Calculations on the etch step (*Ge)(*Si)SiF2 + HF(g) + H2O(g) → (*Si)SiF3 + *GeH + H2O(g) (HF breaking the Si-Ge back bond, with H2O as the proton's relay; once the site has reacted with 1 HF) on H-terminated Si0.5Ge0.5(100)-(2×1) surface with one H per dimer atom (starting bonds around one Si of the site, in Å: r(Si–F) = 1.60 and 1.60, r(Si–Si) = 2.35, r(Si–Ge) = 2.38, lateral cell area 1.22 nm²) with transition-state theory on rev-vdW-DF2//r2SCAN+rVV10 (remark: r2SCAN+rVV10 missed its lab check on barriers; a lower path may exist; one random arrangement of the alloy) yield a log10 k (k in s⁻¹) at 25 °C, starting from the adsorbed state of -6.0, a log10 k (k in s⁻¹) at 250 °C, starting from the adsorbed state of 1.3 and a log10 k (k in s⁻¹) at 600 °C, starting from the adsorbed state of 5.1.
Calculations on the etch step (*O)3Si(OH) + HF(g) → (*O)2SiF(OH) + *OH (HF breaking the Si-O back bond) on amorphous SiO2 surface bearing 1.4 free OH groups per square nanometer (surface Si with pre-reaction bonds to O of 1.62, 1.64, 1.64 and 1.66 Å, of which the 1.64 Å one breaks, lateral cell area 1.45 nm²) with transition-state theory on rev-vdW-DF2//r2SCAN+rVV10 (remark: r2SCAN+rVV10 missed its lab check on barriers; a lower adsorbed state, with the proton already passed, may exist; one patch of a glass that a learned potential made; one site of one small amorphous model; the surface is metastable, as it has a lower form) yield a log₁₀ of the surface reaction rate constant k (s⁻¹) from the adsorbed state at 25 °C of -5.3, a log₁₀ of the surface reaction rate constant k (s⁻¹) from the adsorbed state at 250 °C of 2.0 and a log₁₀ of the surface reaction rate constant k (s⁻¹) from the adsorbed state at 600 °C of 5.9.
Calculations on the reaction SnH2* → SnH* + H* (decomposition of an adsorbed fragment; the group's H moves to a surface Si atom that is two bonds from its site) bridging the two atoms of one dimer (Si and Si) on otherwise adsorbate-free Si(001)-(2×1) (surface cell area 2.36 nm²) with transition-state theory on r2SCAN+rVV10 (remark: this method missed its lab check on barriers; the path was followed in a higher electronic state) yield a log10 of the rate constant in s⁻¹ at 400 °C of 9.3, a log10 of the rate constant in s⁻¹ at 600 °C of 10.1, a log10 of the rate constant in s⁻¹ at 800 °C of 10.6 and a log10 of the rate constant in s⁻¹ at 1000 °C of 11.0.
Calculations on the reaction C3H8(g) → CH(CH3)2* + H* (dissociative adsorption; CH(CH3)2 goes to the Si atom and H to the C atom) at two bonded surface atoms (bare Si and bare C) on otherwise H-covered 4H-SiC(11-20) (1.07 nm² cell) with transition-state theory on rev-vdW-DF2//r2SCAN+rVV10 (remark: r2SCAN+rVV10 missed its lab check on barriers; a lower path may exist) yield a log10 k (s⁻¹) for barrier crossing from the adsorbed state, 1100 °C of 8.5.
Calculations on the reaction N-Hf(NH2)2(NMe2)* + NH3 → N-Hf(NH2)3* + HNMe2 (co-reactant's ligand exchange; following N-H* + Hf(NMe2)4 → N-Hf(NMe2)3* + HNMe2 and then N-Hf(NMe2)3* + NH3 → N-Hf(NH2)(NMe2)2* + HNMe2 and then N-Hf(NH2)(NMe2)2* + NH3 → N-Hf(NH2)2(NMe2)* + HNMe2; the grafted Hf is bonded to one N, one NH and one NH2 of the surface) on β-phase Si3N4(0001) with surface group densities of 6.0 nm⁻² (NH2) and 6.0 nm⁻² (NH) (surface cell area 1.50 nm²) with transition-state theory on ωB97M-V//r2SCAN+rVV10 (remark: r2SCAN+rVV10 missed its lab check on barriers; the products lie above the transition state) yield a log10 k (s⁻¹) for barrier crossing from the adsorbed state, 300 °C of 5.2 and a log10 k (s⁻¹) for barrier crossing from the adsorbed state, 400 °C of 6.4.
Calculations on the reaction N-H* + N-AlEt2* → (N)2AlEt* + C2H6 (later ligand exchange; following N-H* + AlEt3 → N-AlEt2* + C2H6; the grafted Al is bonded to one N and one NH2 of the surface) on AlN(10-10) passivated with NH2 on Al and H on N, one on each top-layer atom (surface cell area 0.93 nm²) with transition-state theory on RPBE//r2SCAN+rVV10 (remark: r2SCAN+rVV10 missed its lab check on barriers; a higher saddle may lie on the way; a lower path may exist) yield a log10 of the rate constant in s⁻¹ at 100 °C of -3.7, a log10 of the rate constant in s⁻¹ at 200 °C of -0.2, a log10 of the rate constant in s⁻¹ at 300 °C of 2.0 and a log10 of the rate constant in s⁻¹ at 400 °C of 3.6.
With transition-state theory on r2SCAN+rVV10, we obtain for the reaction Ga(CH3)2* + H* → GaCH3* + CH4(g) (elimination from an adsorbed fragment; the group's CH3 leaves with the other site's H) at neighbouring atoms of two dimers in one row (Ge-Ga(CH3)2 and Ge-H) on otherwise H-covered Ge(001)-2×1 (2.56 nm² cell) (remark: not checked against measurements) a log10 of the rate constant in s⁻¹ at 300 °C of -0.9, a log10 of the rate constant in s⁻¹ at 400 °C of 1.2 and a log10 of the rate constant in s⁻¹ at 500 °C of 2.7.
With transition-state theory on rev-vdW-DF2//r2SCAN+rVV10, we obtain for the reaction C2H5* + H* → C2H6(g) (recombinative desorption) at an adatom and the nearest rest atom (N-C2H5 and Ga-H) on GaN(0001)-2x2 (N adatoms, otherwise H-covered) (surface cell area 1.05 nm²) (remark: r2SCAN+rVV10 missed its lab check on barriers; the reference surface relaxed to a lower form) a log10 of the rate constant in s⁻¹ at 700 °C of -2.7, a log10 of the rate constant in s⁻¹ at 900 °C of 0.5 and a log10 of the rate constant in s⁻¹ at 1100 °C of 2.8.